Calculated properties

Compound, Case, Theory, Remark, Result
the gas-phase reaction Al(CH3)3 + HOSiH2OSiH2OH → Al(OSiH2OSiH2OH)(CH3)2 + CH4, path: proton relay through the neighboring OH; second reactant: a molecular model of a pair of neighbouring silanols; surface modeled: silica, transition-state theory with Eckart tunneling on ωB97M-V//ωB97X-D3(BJ), "not checked against measurements; the direct proton transfer may be lower; overstated, as the saddle lies below the reactants", base-10 logarithm of the limiting high-pressure rate constant k_∞ in cm³ molecule⁻¹ s⁻¹ at 100 °C -12.0; base-10 logarithm of the limiting high-pressure rate constant k_∞ in cm³ molecule⁻¹ s⁻¹ at 200 °C -12.8; base-10 logarithm of the limiting high-pressure rate constant k_∞ in cm³ molecule⁻¹ s⁻¹ at 300 °C -13.3; base-10 logarithm of the limiting high-pressure rate constant k_∞ in cm³ molecule⁻¹ s⁻¹ at 400 °C -13.6
the gas-phase oxygen transfer Ni(CO)3 + N2O → NiO(CO)3 + N2, -, transition-state theory with Eckart tunneling on PBE0-D3(BJ)//ωB97X-D3(BJ), "the same calculation in ωB97M-V missed its lab check on rates; needs a change of spin, so may be far slower; a far lower saddle may exist; a path in another spin may be far faster", base-10 logarithm of the bimolecular rate constant in cm³ molecule⁻¹ s⁻¹ for the triplet path at 100 °C in the high-pressure limit -40.7; base-10 logarithm of the bimolecular rate constant in cm³ molecule⁻¹ s⁻¹ for the triplet path at 200 °C in the high-pressure limit -34.6; base-10 logarithm of the bimolecular rate constant in cm³ molecule⁻¹ s⁻¹ for the triplet path at 300 °C in the high-pressure limit -30.7; base-10 logarithm of the bimolecular rate constant in cm³ molecule⁻¹ s⁻¹ for the triplet path at 400 °C in the high-pressure limit -27.9
the gas-phase reaction Si(CH3)3(N(CH3)2) + SiH(NH2)3 → SiH(CH3)3 + Si(NH2)3(N(CH3)2), second reactant: a molecular model of a hydride on nitride; surface modeled: silicon nitride, transition-state theory with Eckart tunneling on ωB97M-V//ωB97X-D3(BJ), not checked against measurements, base-10 logarithm of the limiting high-pressure rate constant k_∞ in cm³ molecule⁻¹ s⁻¹ at 100 °C -31.4; base-10 logarithm of the limiting high-pressure rate constant k_∞ in cm³ molecule⁻¹ s⁻¹ at 200 °C -28.4; base-10 logarithm of the limiting high-pressure rate constant k_∞ in cm³ molecule⁻¹ s⁻¹ at 300 °C -26.4; base-10 logarithm of the limiting high-pressure rate constant k_∞ in cm³ molecule⁻¹ s⁻¹ at 400 °C -24.9
the gas-phase ligand exchange MoOCl4 + SiH2Cl2 → MoH(O)Cl3 + SiHCl3, -, transition-state theory with Eckart tunneling on ωB97M-V//ωB97X-D3(BJ), not checked against measurements, base-10 logarithm of the limiting high-pressure rate constant k_∞ in cm³ molecule⁻¹ s⁻¹ at 100 °C -25.2; base-10 logarithm of the limiting high-pressure rate constant k_∞ in cm³ molecule⁻¹ s⁻¹ at 200 °C -23.1; base-10 logarithm of the limiting high-pressure rate constant k_∞ in cm³ molecule⁻¹ s⁻¹ at 300 °C -21.7; base-10 logarithm of the limiting high-pressure rate constant k_∞ in cm³ molecule⁻¹ s⁻¹ at 400 °C -20.7
gas-phase oxidative addition Rh(acac)(cod) + HI → RhH(acac)(cod)I, "acac: acetylacetonate, cod: 1,5-cyclooctadiene", transition-state theory with Eckart tunneling on PW6B95-D3(BJ)//ωB97X-D3(BJ), the same calculation in ωB97M-V missed its lab check on rates; may be far slower at low pressure, base-10 logarithm of the limiting high-pressure rate constant k_∞ in cm³ molecule⁻¹ s⁻¹ at 100 °C -15.8; base-10 logarithm of the limiting high-pressure rate constant k_∞ in cm³ molecule⁻¹ s⁻¹ at 200 °C -15.5; base-10 logarithm of the limiting high-pressure rate constant k_∞ in cm³ molecule⁻¹ s⁻¹ at 300 °C -15.2; base-10 logarithm of the limiting high-pressure rate constant k_∞ in cm³ molecule⁻¹ s⁻¹ at 400 °C -15.0
gas-phase addition of SiH₄ to WOCl₄ to form W(SiH₃)(OH)Cl₄, -, transition-state theory with Eckart tunneling on PBE0-D3(BJ)//ωB97X-D3(BJ), not checked against measurements; may be far slower at low pressure, base-10 logarithm of the limiting high-pressure rate constant k_∞ in cm³ molecule⁻¹ s⁻¹ at 100 °C -38.5; base-10 logarithm of the limiting high-pressure rate constant k_∞ in cm³ molecule⁻¹ s⁻¹ at 200 °C -33.3; base-10 logarithm of the limiting high-pressure rate constant k_∞ in cm³ molecule⁻¹ s⁻¹ at 300 °C -29.8; base-10 logarithm of the limiting high-pressure rate constant k_∞ in cm³ molecule⁻¹ s⁻¹ at 400 °C -27.2
the gas-phase reaction HCl + Si(CH3)(OSiH3)3 → CH4 + SiCl(OSiH3)3, second reactant: a molecular model of a methyl; surface modeled: a low-k organosilicate, transition-state theory with Eckart tunneling on PW6B95-D3(BJ)//ωB97X-D3(BJ), not checked against measurements, base-10 logarithm of the limiting high-pressure rate constant k_∞ in cm³ molecule⁻¹ s⁻¹ at 100 °C -35.5; base-10 logarithm of the limiting high-pressure rate constant k_∞ in cm³ molecule⁻¹ s⁻¹ at 200 °C -30.9; base-10 logarithm of the limiting high-pressure rate constant k_∞ in cm³ molecule⁻¹ s⁻¹ at 300 °C -27.8; base-10 logarithm of the limiting high-pressure rate constant k_∞ in cm³ molecule⁻¹ s⁻¹ at 400 °C -25.6
vapor-phase ligand metathesis of SiHCl₃ with TiCl₄ giving SiCl₄ and TiHCl₃, -, transition-state theory with Eckart tunneling on PW6B95-D3(BJ)//ωB97X-D3(BJ), not checked against measurements, base-10 logarithm of the limiting high-pressure rate constant k_∞ in cm³ molecule⁻¹ s⁻¹ at 100 °C -31.3; base-10 logarithm of the limiting high-pressure rate constant k_∞ in cm³ molecule⁻¹ s⁻¹ at 200 °C -27.8; base-10 logarithm of the limiting high-pressure rate constant k_∞ in cm³ molecule⁻¹ s⁻¹ at 300 °C -25.6; base-10 logarithm of the limiting high-pressure rate constant k_∞ in cm³ molecule⁻¹ s⁻¹ at 400 °C -23.9